pristine tungsten (110) substrate, surface W atom (bonded to 10 W, and to N of the adsorbate; 0.1 Å above the adsorbate-free surface's top heavy atom; one of 4 alike) beside the adsorbed product of the step Ti(NMe2)4 → Ti(NMe2)3* + NMe2*, θ = 0.88 nm⁻² / r2SCAN+rVV10 (remark: the product may have lower forms) / minimum bond distance r_min(W–W): 2.72 angstrom / largest bonded W–W distance: 3.17 angstrom / r(W_surf–N_ads): 2.22 angstrom